Calculated properties

* amorphous GeO2, reaction Ge-O + NH3 → Ge-NH2 + H-O of one molecule with one Ge-O bond, at one 1.75 Å bond picked for a low transition state, with the attacked Ge bonded to 4 O, and the leaving O to 2 Ge at an angle of 160° to the bond: r²SCAN on r²SCAN+rVV10 geometries (remark: barely checked against measurements; a learned potential made the glass; probably about 0.2 eV too low, to judge by coupled cluster on molecules; the product is barely a minimum) saddle-point energy (isolated molecule + pristine glass taken as zero) -0.02 eV, activation energy Ea from the lowest-energy pre-reaction state at the bond 0.95 eV
* SiO2 glass of ordinary density modelled by the bond-switching method, reaction Si-O + H2 → Si-H + H-O of one molecule with one Si-O bond, one site chosen for a low-lying TS, d(Si–O) = 1.62 Å, ∠Si–O–Si = 122°, 4 O on the attacked Si, 2 Si on the leaving O: PBE0-D3(BJ) on r²SCAN+rVV10 geometries (remark: barely checked against measurements; the glass is a bond-switching model; probably about 0.2 eV too low, to judge by coupled cluster on molecules; the attacked bond doesn't fully break) saddle-point energy (isolated molecule + pristine glass taken as zero) 1.81 eV, activation energy Ea from the lowest-energy pre-reaction state at the bond 1.94 eV
* a-C:H with 36 at.% H (modeled as C96H54), reaction C-C + HBr → C-Br + H-C of one molecule with one C-C bond, search over bonds of this kind, lowest result: PBE0-D3(BJ) on r²SCAN+rVV10 geometries (remark: barely checked against measurements; the glass is a bond-switching model; probably about 0.2 eV too low, to judge by coupled cluster on molecules; the molecule may have easier ways to react) saddle-point energy (isolated molecule + pristine glass taken as zero) 0.35 eV
* non-crystalline GeSe, reaction Ge-Ge + H2S → Ge-SH + H-Ge of one molecule with one Ge-Ge bond, d(Ge–Ge) = 2.6 Å for a single typical bond, attacked Ge: 3 Se, 1 Ge, leaving Ge: 2 Se, 1 Ge, at 94/103° to the bond: PBE0-D3(BJ) on r²SCAN+rVV10 geometries (remark: barely checked against measurements; a learned potential made the glass; probably about 0.2 eV too low, to judge by coupled cluster on molecules; the attacked bond doesn't fully break) saddle-point energy (isolated molecule + pristine glass taken as zero) 1.88 eV